{"formula": "rhombohedral Si₅CSn₄", "sg": "R3m", "case": "-0.5% biaxial strain in the (11-20) plane", "xc": "DFT (PBEsol)", "calculated band gap E_g [eV]": 0.00}
{"formula": "K5HF4", "sg": "R-3m", "xc": "LAK", "remark": "doubtful: it includes the strain energy of another functional's geometry", "formation energy per atom [eV atom⁻¹]": -2.48}
{"formula": "CdHgZn2Te4", "sg": "Cm", "case": "-0.5% biaxial strain in the (001) plane", "xc": "DFT (r2SCAN)", "energy relative to the unstrained structure [meV atom⁻¹]": 0.371, "⟨σ_∥⟩ (tension positive) [GPa]": -0.329}
{"formula": "orthorhombic MgIrRuFeC", "sg": "Pmmm", "xc": "DFT (LDA)", "remark": "not the ground state; doubtful", "volume per atom [Å³ per atom]": 12.1}